First-principles data

Crystal & Space group & Case & Functional & Result \\
\hline
CoP2O6 & C2/c & at 600 K & r2SCAN+U & four-phonon scattering as a percentage of all scattering of heat-carrying phonons 30; percentage of κ_lat carried by phonon coherences 45 \\
moskvinite-(Y) (YNa2KSi6O15) & - & at a temperature of 300 K & r²SCAN & four-phonon scattering as a percentage of all scattering of heat-carrying phonons 24 \\
NbCoSr2O6 & Fm-3m, #225 & at a temperature of 600 K & r2SCAN+U & four-phonon scattering as a percentage of all scattering of heat-carrying phonons 26; percentage of κ_lat carried by phonon coherences 18 \\
MnP4O11 & P2_1/c, #14 & at a temperature of 300 K & r2SCAN+U & four-phonon scattering as a percentage of all scattering of heat-carrying phonons 12; percentage of κ_lat carried by phonon coherences 38 \\